| Formula | Symmetry | Case | Theory | Remark | Highest phonon wavenumber at q = 0 (without LO–TO splitting) [cm⁻¹] |
|---|---|---|---|---|---|
| LiIrAl2 | Fm-3m | on the lattice of LiIrGa2 | GGA-PBE | without LO-TO splitting | 422 |
| InGaPSb | Pmm2 | -2.4% biaxial strain in the (001) plane | PET-OMAD-S+D3(BJ) (machine-learned potential) | without LO-TO splitting | 326 |